DFT results

When a complex of an oxygen interstitial and hafnium on the zirconium site in m-zirconia (charge +1, spin 1/2, about C1 symmetry, nucleus: Zr with 7 O at 2.07 to 2.27 Å, 3.23 Å from the atom with the most spin) is calculated with HSE06 (remark: this charge is never the stable one; the isotropic part lacks core polarization), the axial hyperfine parameter b of ⁹¹Zr (defined by A∥ = a + 2b) is -0.36 MHz.